Calculations on (H3O)K3(HSO4)4 in P1, triclinic with r2SCAN+rVV10 yield a density of 2.38 g/cm³ and a cohesive energy of 4.11 eV/atom.